We ran r²SCAN+rVV10 on demicheleite-(Cl) (bismuth sulfide chloride) and found that its effective electron mass in the b direction is 0.31 m₀, its electron mass parallel to the c-axis is 1.6 m₀ and its m_e* along a is 1.7 m₀.
We ran DFT (r2SCAN) on intermetallic HfZr₃Ru₄ (R-3m) and found that its cell volume per atom is 17.2 Å³/atom.